Computed values

When rock-salt CsF (space group Fm-3m) is calculated with r²SCAN, the Young's modulus of a randomly oriented polycrystal is 28.3 GPa, the elastic modulus C11 is 51.2 GPa and the elastic modulus C33 is 51.2 GPa. Measurements on it find a Young's modulus of 25.41 GPa (NaCl structure, polycrystal, 298 K, Voigt-Reuss-Hill average of single-crystal constants, from single-crystal elastic constants) and a C11 of 44.06 GPa (NaCl structure, single crystal, 298 K, adiabatic, ultrasonic).
We ran BLYP on B2 TiNi (space group Pm-3m) and found that its B0 is 146 GPa. When it is measured, the bulk modulus is 140 GPa (B2).
We ran r²SCAN on tetragonal PbTiO3 (space group P4mm) and found that its lattice constant a is 3.843 Å and its unit-cell edge length c is 4.482 Å. In the lab, it shows a = 3.896, c = 4.144 Å (tetragonal perovskite, 298 K).
When Nd3Ni13B2 (space group P6/mmm) is calculated with rev-vdW-DF2 (remark: 4f moments left out), the magnetic moment is 0.06 Bohr magnetons per atom. In the lab, Nd3Ni13B2 (phase not stated) shows a saturation moment per atom of 0.381 μB (4.2 K, at 9 T).